Simulation summary

Within HSE06, LaPt2Al2 (P4/mmm) is found to have a lowest optical phonon at the zone centre (negative if imaginary) of 93.34 cm⁻¹.
magnesium hexafluorosilicate (MgSiF$_6$) (R$\bar{3}$) was studied in PBEsol, where its static permittivity equals 4.6.
Within HISS, copper nitride (Cu$_3$N) (Pm$\bar{3}$m) is found to have a lowest optical phonon at the zone centre (negative if imaginary) of 110.0 cm⁻¹.
HfPt$_2$S$_4$Se$_2$ (P$\bar{3}$m1) was studied in optB86b-vdW, where its lowest optical phonon at the zone centre (negative if imaginary) equals 24.20 cm⁻¹.
Cu2InCoSe4 (I-42m) was studied in OFR2, where its net moment equals 0.28 μB per atom.
YCo2Zn (R3m) was studied in PBEsol+SOC, where its calculated band gap equals 0.00 eV.
Within r2SCAN+rVV10, Ti$_3$S$_2$Se$_3$Te (P3m1) ([11$\bar{2}$0], [1$\bar{1}$00] shear strain component = +5.4%) is found to have a density of states within about 0.2 eV of the Fermi level of 0.302 states/eV per atom, an energy relative to the unstrained cell of 9.558 meV/atom and a shear stress of 2.440 GPa.
Within PBEsol, V2Pd (P4/nmm) (at 2 GPa) is found to have a volume of 13.4 Å³ per atom.